DFT results

ilmenite-type magnesium metastannate (space group R-3), (0001) biaxial strain, ε = -1% by WC → calculated band gap 2.48 eV; vs experiment: MgSnO3 (phase not stated): optical gap 3.38 eV (film, direct allowed, spray-deposited from 1:1 Mg:Sn solution, annealed at 500 C, Tauc plot)